Computed values

formula & space group & system & theory & DOS(E$_{F}$) [states/eV per atom] \\
\hline
CuAsH$_{4}$ & Cmmm & at a pressure of 4 GPa & DFT (LDA) & 0.186 \\